DFT results

Compound  Case  Method  Remark  Result
isolated slab with 6 metal-atom layers built from bulk P42/nmc HfO2 in the (110) orientation  orientation given in the axes of a 3.6 × 3.6 × 5.2 Å cell, both faces clean, constrained to its original symmetry  r2SCAN on r2SCAN+rVV10 geometries  not checked against measurements; keeps its phase only while its symmetry is held  surface energy per unit area (mean of both faces) 2.0 J/m2; energy difference E − E_m (m: bulk monoclinic P21/c phase) 688.5 meV per cation; absolute difference in E_vac between the top and bottom surfaces 0.00 eV
freestanding (001)-oriented ZrO2 thin film 8 cation layers thick, cut from the ferroelectric orthorhombic Pca2_1 phase  [001] polar axis, 1×2 in-plane supercell, 1 extra O²⁻ on the positive surface and 1 missing from the negative surface per 53 Å²  PBEsol on r2SCAN+rVV10 geometries  not checked against measurements  surface energy per unit area (mean of both faces) 1.8 J/m2; energy difference E − E_m (m: bulk monoclinic P21/c phase) 421.1 meV per cation; total energy of the corresponding bulk phase relative to the bulk m-phase (P21/c) 52.3 meV per cation; E_vac at the face with positive polarisation charge referenced to E_vac at the face with negative polarisation charge -0.15 eV